We ran HSE06 on orthorhombic ordered YGa2Sc0.5Al0.5N4 (#38) ([001] axis strained uniaxially by -3%) and found that its theoretical smallest direct gap is 2.921 eV and its median energy of the optical transitions is 7.655 eV.
We ran PBEsol on monoclinic S6Se2Sn3Ti (#5) (+1.6% equibiaxial strain in (100), other strain components zero) and found that its energy relative to the unstrained cell is 2.748 meV/atom and its mean in-plane stress, positive in tension is 1.260 GPa.
We ran PBEsol on trigonal Pt2RuSi5Ti (#156) ([0001] axis strained uniaxially by +1.5%) and found that its theoretical band gap is 0.00 eV.
When PbAl2HfO6 (Amm2) is calculated with vdW-DF-cx, the volume is 11.2 Å³/atom.
When tetragonal Ni3PdV2 (#123) is calculated with LDA, the theoretical band gap is 0.00 eV.
When Cr2NiCu (P4/mmm) is calculated with SCAN+rVV10 (remark: doubtful: it includes the strain energy of another functional's geometry), the formation energy is 0.18 eV/atom.
When trigonal SeSn3Te2 (#164) is calculated with PBEsol, the lowest optical phonon at the zone centre (negative if imaginary) is 27.81 cm⁻¹.
We ran r2SCAN on hexagonal BaCo2Ge (#194) and found that its volume is 21.7 Å³/atom.
We ran LDA on orthorhombic Al5Pt3 (#65) (remark: doubtful: it includes the strain energy of another functional's geometry) and found that its formation energy is -0.75 eV/atom.
We ran PBEsol on monoclinic CoPb2 (#12) and found that its mean distance from the Pb site to its first shell of neighbours is 3.010 Å.
We ran WC on orthorhombic AlPd5 (#59) and found that its density of states within about 0.4 eV of the Fermi level is 0.871 states/eV per atom.
When monoclinic Ag2Al9Cu4 (#12) ([010] axis strained uniaxially by +0.75%) is calculated with r2SCAN, the lattice constant a is 4.725 Å, the lattice constant b is 13.48 Å, the lattice constant c is 6.943 Å, the density is 5.364 g/cm³, the mean distance to the nearest neighbour is 2.619 Å and the shortest distance from Cu to its first shell of neighbours is 2.575 Å.
We ran r2SCAN on tetragonal CuIr2Zn5 (#139) (remark: doubtful: it includes the strain energy of another functional's geometry) and found that its formation energy is -0.22 eV/atom.
When trigonal Ga3Mn2 (#164) (FM ordering) is calculated with BEEF-vdW, the magnetic moment is 0.70 μB/atom.
When trigonal GaScSi2 (#164) is calculated with HSE06, the formation energy is -0.29 eV/atom.
We ran TASK on CoPtPdCu (F-43m) and found that its magnetic moment is 0.69 μB/atom.
We ran BEEF-vdW on orthorhombic NY2Zn (#63) and found that its density of states within about 0.2 eV of the Fermi level is 0.485 states/eV per atom.
When γ′-Ni3Ti is calculated with PET-OMat-S (machine-learned potential), the shear modulus (Hill average) is 92.43 GPa, the Young's modulus (Hill average) is 239.2 GPa, the energy relative to the P63/mmc structure is 9.30 meV/atom, the Poisson's ratio (Hill average) is 0.294, the longitudinal speed of sound in a polycrystal is 6.307 km/s and the transverse speed of sound in a polycrystal is 3.405 km/s.
We ran r2SCAN on tetragonal CoP2U (#129) ([001] axis strained uniaxially by +3%) and found that its magnetic moment is 0.66 μB/atom.
When monoclinic Cu2NiTi (#11) (+1% equibiaxial strain in (001), other strain components zero) is calculated with r2SCAN, the mean distance to the nearest neighbour is 2.474 Å, the shortest distance from Ni to its first shell of neighbours is 2.419 Å and the longest distance from Ni to its first shell of neighbours is 2.854 Å.
When ZrOsCoGa (F-43m) (on the lattice of ZrFeCoGa) is calculated with r2SCAN, the elastic constant C44 is 135.3 GPa, the largest spin moment on one atom is 0.000 μB, the Poisson's ratio (Hill average) is 0.324, the longitudinal speed of sound in a polycrystal is 6.101 km/s, the transverse speed of sound in a polycrystal is 3.112 km/s and the elastic Debye temperature is 436.4 K.
We ran PBEsol+DMFT on monoclinic AgAuS8V4 (#8) (at a pressure of 4.5 GPa) and found that its largest lasting moment of a d shell in the paramagnet is 0.414 μB, its largest instantaneous moment of a d shell is 1.825 μB and its mass enhancement of the quasiparticles is 1.436.
We ran PBEsol on Nb7Co6 (R-3m) (at 12 GPa) and found that its volume is 13.2 Å³/atom.
We ran PBEsol on rhombohedral Co6Fe2NiSc3 (#166) and found that its volume is 12.7 Å³/atom.